Computed values

ordered Cu<sub>3</sub>Sn<sub>0.5</sub>Ge<sub>0.5</sub> in Pmm2, no. 25
functional: r²SCAN
density of states N(E) averaged over approximately E<sub>F</sub> ± 0.4 eV: 0.246 states/eV per atom

Cr3Ge in Pm-3n, V substituting for Cr, 4.17% V
functional: r2SCAN+rVV10
density of states N(E) averaged over approximately E<sub>F</sub> ± 0.4 eV: 0.698 states/eV per atom

Ti<sub>3</sub>C<sub>2</sub>F in P-4m2, no. 115, carbon-site phosphorus, 1-in-8 replacement
functional: r²SCAN
density of states N(E) averaged over approximately E<sub>F</sub> ± 0.4 eV: 0.620 states/eV per atom

RuPt in P4/mmm, Pd substituting for Pt, under -1.6% of biaxial strain in the (001) plane, 25% Pd
functional: LDA
density of states N(E) averaged over approximately E<sub>F</sub> ± 0.4 eV: 1.329 states/eV per atom

NiAsSe in P213, neutral Ni-on-As antisite, 24-atom cell
functional: r²SCAN
density of states N(E) averaged over approximately E<sub>F</sub> ± 0.4 eV: 0.510 states/eV per atom
spin polarisation near the Fermi level: -9.63 %

Ga<sub>2</sub>NAs in P3m1, no. 156
functional: GGA-PBE
density of states N(E) averaged over approximately E<sub>F</sub> ± 0.4 eV: 0.110 states/eV per atom

Si<sub>5</sub>C<sub>3</sub>Ge<sub>2</sub> in R3m, no. 160
functional: LDA
density of states N(E) averaged over approximately E<sub>F</sub> ± 0.4 eV: 0.188 states/eV per atom

Sr<sub>5</sub>Si<sub>3</sub> in I4/mcm, no. 140, neutral silicon-site vacancy (9-fold site), 32-site supercell
functional: LAK
density of states N(E) averaged over approximately E<sub>F</sub> ± 0.4 eV: 0.344 states/eV per atom

Ni<sub>2</sub>CoRuSi<sub>8</sub> in P4/mmm, no. 123, neutral silicon self-interstitial, 24-site supercell
functional: r²SCAN
density of states N(E) averaged over approximately E<sub>F</sub> ± 0.4 eV: 0.195 states/eV per atom

Ge
functional: LDA
density of states N(E) averaged over approximately E<sub>F</sub> ± 0.4 eV: 0.031 states/eV per atom

V<sub>2</sub>Nb<sub>3</sub>CN<sub>4</sub> in Amm2, no. 38
functional: r2SCAN+rVV10
remark: doubtful
density of states N(E) averaged over approximately E<sub>F</sub> ± 0.4 eV: 0.352 states/eV per atom

Ge<sub>7</sub>C in P3m1, no. 156
functional: GGA-PBEsol
density of states N(E) averaged over approximately E<sub>F</sub> ± 0.4 eV: 0.136 states/eV per atom